Computed values

BaVCoP2 in I-4m2 | PBEsol | net spin moment: 0.09 μB per atom